DFT-PBEsol predicts that BiCdInTe (No. 160) has a shear modulus (VRH average) of 14.41 GPa, a Young's modulus E in the Hill approximation of 38.34 GPa, an elastic constant C11 of 60.25 GPa, an elastic constant C12 of 28.51 GPa, an elastic constant C13 of 23.82 GPa and an elastic constant C33 of 65.39 GPa.
PET-OMat-S (machine-learned potential) predicts that Hf₃NNi (No. 63) has a shear modulus (VRH average) of 80.06 GPa, a Young's modulus E in the Hill approximation of 206.7 GPa, a VRH Poisson's ratio of 0.291, a longitudinal acoustic velocity (polycrystalline average) of 4.593 km s⁻¹, a polycrystalline transverse sound velocity of 2.494 km s⁻¹ and a Debye temperature from elastic constants of 330.9 K.
DFT-PBEsol predicts that AuCuNa₂Te₂ (No. 187) has a shear modulus (VRH average) of 14.50 GPa, a Young's modulus E in the Hill approximation of 38.28 GPa, an elastic constant C11 of 106.2 GPa, an elastic constant C12 of 66.89 GPa, an elastic constant C13 of 13.05 GPa and an elastic constant C33 of 25.87 GPa.
PET-OMAD-S (machine-learned potential) gives Cs3Bi3SeS5 (Cm) a shear modulus (VRH average) of 19.09 GPa, a Young's modulus E in the Hill approximation of 48.77 GPa, a largest normal-mode wavenumber at the simulation cell's Brillouin-zone center of 236.6 cm⁻¹, a mixing energy relative to CsBiSe₂ and CsBiS₂ in the R3m structure of 1.152 meV atom⁻¹, a VRH Poisson's ratio of 0.277 and a longitudinal acoustic velocity (polycrystalline average) of 3.268 km s⁻¹.